Computed values

Calculations on a freestanding sheet of ordered W0.5Mo0.5S2 (Pmmn) (2 layers) with HSEsol yield an ionization potential of 5.8 eV.